Simulation summary

an O vacancy near the interface of SiO2 on 4H-SiC(1-100), 5.5 Å into the amorphous SiO2 from interface 1, at a site bonded to 2 Si; HSE06 hybrid DFT (remark: one site in one model); M_tot (spin) for charge state 0 0.00 μB; R_min(Si-Si) across the vacancy (charge 0) 2.56 angstrom
interstitial O atom in the vicinity of the a-HfO₂/a-In₃GaZn₂O₈ interface, amorphous In₃GaZn₂O₈ side of interface 2, depth 4.3 Å, bound to 2 In and 2 Zn in the +2 charge state, 3 In and 1 Zn in the -2 state; HSE06 hybrid DFT (remark: one site in one model); M_tot (spin) for charge state 0 0.00 μB; shortest bond length of the O atom, to O, charge state 0 1.488 angstrom; IAO charge of the O atom, charge state 0 -0.49 e
Hf on Al's site near the interface of amorphous HfO2 on amorphous Al2O3, 1.1 Å into the amorphous Al2O3 from interface 1, at a site bonded to 5 O; HSE06 hybrid DFT (remark: one site in one model); M_tot (spin) for charge state 0 1 μB; d_min of the Hf atom (bond to O, q = 0) 2.003 angstrom; IAO charge of the Hf atom, charge state 0 1.50 e; Hirshfeld spin on the main spin-bearing atom, Hf, q = 0 0.34 μB
one O₂ molecule on an unsupported monolayer of h-BN perforated by an N-centred four-atom vacancy cluster with 6 singly H-capped rim atoms, at the vdW adsorption minimum; RPBE-D3(0) on r2SCAN+rVV10 geometries; total spin magnetic moment 2 μB